Calculated properties

HSE06 gives a substitutional Pt impurity at the Si site in alpha-quartz silica (space group No. 154) (charge 0, spin 1, about C2 symmetry, nucleus: Si with 4 O at 1.60 to 1.62 Å, 3.3 Å from the atom with the most spin, mean of 2 alike) an atomic spin population (Voronoi partitioning) of 0.004 electrons, a local s-channel spin population (PAW-sphere projection) of -0.001 electrons and a d-orbital spin population in the atom's PAW sphere of 0.003 electrons.
HSE06 gives Zr on Hf's site in monoclinic HfO2 (space group P21/c) (charge -1, spin 1/2, about C1 symmetry, nucleus: Hf with 7 O at 2.05 to 2.25 Å, 5.77 Å from the atom with the most spin) an atomic spin population (Voronoi partitioning) of 0.005 electrons and a d-orbital spin population in the atom's PAW sphere of 0.004 electrons.
PBEsol on HSE06 geometries gives a defect pair of Ag at a substitutional site and the H interstitial in diamond cubic silicon (charge +1, spin 1/2, about C1 symmetry, nucleus: Si with 3 Si at 2.32 to 2.35 Å and 1 Ag at 2.52 Å, with the most spin) an atomic spin population (Voronoi partitioning) of 0.214 electrons.
DD-PBE0 on HSE06 geometries predicts that a substitutional B impurity at the Si site in beta-silicon nitride (charge 0, spin 1/2, about Cs symmetry, nucleus: Si with 4 N at 1.73 to 1.75 Å, 4.13 Å from the atom with the most spin, mean of 2 alike) has an atomic spin population (Voronoi partitioning) of 0.000 electrons.
PBEsol on HSE06 geometries gives interstitial Si in 4H-SiC (space group P63mc) (4H polytype, charge +3, spin 1/2, about C3v symmetry, nucleus: Si with 4 C at 1.83 to 2.06 Å and 1 Si at 2.36 Å, 2.36 Å from the atom with the most spin, mean of 3 alike) (remark: this charge is never the stable one) an atomic spin population (Voronoi partitioning) of 0.040 electrons.